First-principles data

HfO2 (space group Pca21), vacancy of O, charge -1, spin 1/2, on the O site with 4 Hf at a mean 2.18 Å, about C1 symmetry, nucleus: O with 3 Hf at 2.02 to 2.17 Å, 5.5 Å from the atom with the most spin
functional: HSE06
remark: the electron may be partly the host's own
principal ¹⁷O hyperfine value (smallest in size): -6.43 MHz
principal ¹⁷O hyperfine value (middle in size): -6.48 MHz
principal ¹⁷O hyperfine value (largest in size): -8.97 MHz
core-polarization part of the isotropic ¹⁷O hyperfine coupling: 0.49 MHz

Cu (space group Fm-3m), suspended (111)-oriented film, 3.1 nm in thickness,, 15 atomic layers thick, top surface covered by an ordered fluorine overlayer at 9 atoms nm⁻²
functional: r²SCAN
relaxed interlayer spacing (layers 1 and 2 from the top): 2.042 Å
relaxed interlayer spacing (layers 2 and 3 from the top): 2.072 Å
relaxed interlayer spacing (layers 3 and 4 from the top): 2.068 Å

amorphous Ga-Zn oxide (Ga:Zn = 1:1), O atom (neighbours Ga at 1.83 Å (which has 4 O), Ga at 1.92 Å (5 O), Zn at 1.93 Å (5 O)), defect-free, quenched sample 1
functional: r²SCAN
remark: not checked against measurements; a learned potential made the glass
initial-state O 1s binding-energy shift (relative to its element's mean in the defect-free film): -0.40 eV

Heusler Ni2VGa, r2SCAN-optimized geometry
functional: HSE06 + Boltzmann transport with a constant mean free path
remark: not checked against measurements; the lattice has imaginary phonons at 295 K in one or more functionals
transverse orbital magnetoresistance Δρ/ρ (averaged over three axes, with field times mean free path at 100 T nm): 0.52 %
transverse orbital magnetoresistance Δρ/ρ (averaged over three axes, with field times mean free path at 1000 T nm): 31 %
longitudinal orbital magnetoresistance Δρ/ρ (averaged over three axes, with field times mean free path at 100 T nm): 0.17 %
longitudinal orbital magnetoresistance Δρ/ρ (averaged over three axes, with field times mean free path at 1000 T nm): 3.1 %